First-principles data

Within optB88-vdW on rev-vdW-DF2 geometries, an ordered monolayer of the phosphonic acid C11H25O4P (R-PO(OH)2 → RPO3H* + ½ H2, R = 11-hydroxyundecyl) on bare Ni(111) substrate (packing density 3.21 molecules/nm², 1 per supercell) (remark: not checked against measurements) is found to have a reaction energy per molecule (from the uncoated surface and the gas, negative if favourable) of -2.91 eV. An ordered monolayer of the phosphonic acid C7H9O3P (R-PO(OH)2 → RPO3H* + H*, R = benzyl, H* on a surface anion) on uncoated AlN(10-10) substrate (packing density 3.24 molecules/nm², 1 per supercell) was studied in BEEF-vdW on rev-vdW-DF2 geometries (remark: not checked against measurements; protons moved, so the layer isn't quite the equation's product), where its reaction energy per molecule (from the uncoated surface and the gas, negative if favourable) equals -6.51 eV. An ordered monolayer of the sulfonic acid C8H18O3S (R-SO3H → RSO3* + H*, R = octyl, H* on a surface anion) on uncoated beta-Ga2O3(010) (packing density 1.46 molecules/nm², 1 per supercell) was studied in optB88-vdW on rev-vdW-DF2 geometries (remark: not checked against measurements; the uncoated surface has a lower, rebuilt form), where its reaction energy per molecule (from the uncoated surface and the gas, negative if favourable) equals -4.59 eV. Within BEEF-vdW on rev-vdW-DF2 geometries, an ordered monolayer of the phosphonic acid C2H7O3P (R-PO(OH)2 → RPO3H* + ½ H2, R = ethyl) on bare Pt(111) substrate (packing density 4.28 molecules/nm², 2 per supercell) (remark: not checked against measurements) is found to have a reaction energy per molecule (from the uncoated surface and the gas, negative if favourable) of -0.39 eV and a work function of the uncoated surface of 5.92 eV. An ordered monolayer of the phosphonic acid C6H2F5O3P (R-PO(OH)2 → RPO3H* + ½ H2, R = pentafluorophenyl) on bare NiAl(110) (4.33 molecules per nm², 2 per cell) was studied in optB88-vdW on rev-vdW-DF2 geometries (remark: not checked against measurements), where its reaction energy per molecule (from the uncoated surface and the gas, negative if favourable) equals -2.83 eV. An ordered monolayer of the phosphonic acid C7H9O3P (R-PO(OH)2 → RPO3H* + ½ H2, R = benzyl) on bare Rh(111) substrate (packing density 3.22 molecules/nm², 1 per supercell) was studied in BEEF-vdW on rev-vdW-DF2 geometries (remark: not checked against measurements), where its reaction energy per molecule (from the uncoated surface and the gas, negative if favourable) equals -1.34 eV and its work function of the uncoated surface equals 5.37 eV. An ordered monolayer of the alkyne C8H6 (R-C≡CH → RCC* + ½ H2, R = phenyl) on bare Al(111) substrate (packing density 3.63 molecules/nm², 1 per supercell) was studied in BEEF-vdW on rev-vdW-DF2 geometries (remark: not checked against measurements; a thicker slab binds a little more weakly), where its reaction energy per molecule (from the uncoated surface and the gas, negative if favourable) equals -0.64 eV. An ordered monolayer of the thiol C7H8S (R-SH → RS* + ½ H2, R = benzyl) on bare Cu(100) substrate (packing density 3.94 molecules/nm², 2 per supercell) was studied in r2SCAN+rVV10 on rev-vdW-DF2 geometries (remark: not checked against measurements; without the metal adatoms that real thiolates bind), where its reaction energy per molecule (from the uncoated surface and the gas, negative if favourable) equals -2.19 eV. An ordered monolayer of the alkyne C8H6 (R-C≡CH → RCC* + ½ H2, R = phenyl) on bare Ag(111) substrate (packing density 4.63 molecules/nm², 2 per supercell) was studied in optB88-vdW on rev-vdW-DF2 geometries (remark: not checked against measurements), where its reaction energy per molecule (from the uncoated surface and the gas, negative if favourable) equals -0.57 eV. Within optB88-vdW on rev-vdW-DF2 geometries, an ordered monolayer of the sulfonic acid C8H18O3S (R-SO3H → RSO3* + ½ H2, R = octyl) on bare Ir(111) (4.49 molecules per nm², 2 per cell) (remark: not checked against measurements; a thicker slab probably binds a little more strongly) is found to have a reaction energy per molecule (from the uncoated surface and the gas, negative if favourable) of -1.88 eV. An ordered monolayer of the amine C8H19N (R-NH2 → RNH2*, R = octyl) on adsorbate-free α-Al2O3(1-102) (packing density 4.11 molecules/nm², 1 per supercell) was studied in r2SCAN+rVV10 on rev-vdW-DF2 geometries (remark: not checked against measurements), where its reaction energy per molecule (from the uncoated surface and the gas, negative if favourable) equals -2.49 eV. Within r2SCAN+rVV10 on rev-vdW-DF2 geometries, an ordered monolayer of the amine C8H19N (R-NH2 → RNH2*, R = octyl) on uncoated ZrN(100) substrate (packing density 3.82 molecules/nm², 2 per supercell) (remark: not checked against measurements) is found to have a reaction energy per molecule (from the uncoated surface and the gas, negative if favourable) of -1.66 eV and a work function of the uncoated surface of 2.29 eV. An ordered monolayer of the amine C18H39N (R-NH2 → RNH2*, R = octadecyl) on bare Re(0001) substrate (packing density 3.81 molecules/nm², 1 per supercell) was studied in optB88-vdW on rev-vdW-DF2 geometries (remark: not checked against measurements), where its reaction energy per molecule (from the uncoated surface and the gas, negative if favourable) equals -3.14 eV. Within optB88-vdW on rev-vdW-DF2 geometries, an ordered monolayer of the carboxylic acid C12H24O3 (R-COOH → RCOO* + H*, R = 11-hydroxyundecyl, H* on a surface anion) on bare rutile SnO2(110) (2.33 molecules per nm², 1 per cell) (remark: not checked against measurements; sensitive to the slab's thickness) is found to have a reaction energy per molecule (from the uncoated surface and the gas, negative if favourable) of -3.84 eV. Within r2SCAN+rVV10 on rev-vdW-DF2 geometries, an ordered monolayer of the amine C6H7N (R-NH2 → RNH2*, R = phenyl) on bare MgO(100) (4.55 molecules per nm², 2 per cell) (remark: not checked against measurements; not every molecule is bonded to the surface) is found to have a reaction energy per molecule (from the uncoated surface and the gas, negative if favourable) of -0.99 eV. An ordered monolayer of the carboxylic acid C7HF5O2 (R-COOH → RCOO* + H*, R = pentafluorophenyl, H* on a surface anion) on anatase-type TiO2 with a clean exposed (101) plane (packing density 2.58 molecules/nm², 1 per supercell) was studied in optB88-vdW on rev-vdW-DF2 geometries (remark: not checked against measurements), where its reaction energy per molecule (from the uncoated surface and the gas, negative if favourable) equals -2.05 eV.